With r²SCAN+D3(BJ), we obtain for SnGeSe4 (space group P-3m1) (-1% biaxial strain in the (0001) plane) a (0001) out-of-plane strain of 0.810 %.